Simulation summary

crystal, symmetry, theory, 5d orbital population per Re atom (occupied states), Re 5d-band center vs. VBM (occupied states) [eV], 2p orbital population per O atom (occupied states), O 2p-band center vs. VBM (occupied states) [eV]
K2AcReO6, Fm-3m, DFT (r2SCAN), 3.8, -4.59, 4.8, -1.91